Simulation summary

Task: estimate the PBEsol at r2SCAN's lattice result for a C substitutional on Si complexed with a C substitutional on Si in beta-Si<sub>3</sub>N<sub>4</sub> (P6<sub>3</sub>/m, hexagonal) (Cs geometry, charge q = +1).
Answer: average C–N bond length (3 bonds) for the defect C atom closer to its nearest N 1.393 angstrom and C–N bond distance (4th shortest at the defect centre) 1.447 angstrom

Q: What does PBEsol at r2SCAN's lattice give for a C substitutional on Al in AlN (Cs geometry, charge q = -1)?
A: The mean C–N distance (defect C to 3 N neighbours) is 1.565 angstrom.